Computed values

r2SCAN meta-GGA run on amorphous Ga-Zn oxide (Ga:Zn = 5:1), Ga atom (bonded to 6 O; to 5 O without the defect; 2.80 Å from the defect) at interstitial H (charge -1; as a hydroxyl; nearest metals Zn at 2.5 Å, Ga at 2.5 Å, Ga at 2.6 Å, Ga at 2.6 Å and Ga at 2.8 Å) (remark: not checked against measurements; a learned potential made the glass; metals trap two of the electrons; without the cell's charged background, about 0.2 eV higher per unit of positive charge; with the core hole its sign may differ) finished: initial-state gallium 1s core-electron binding energy minus its mean value in the film without defects = -0.39 eV, defect-induced initial-state shift in the Ga 1s binding energy of the same atom = -0.43 eV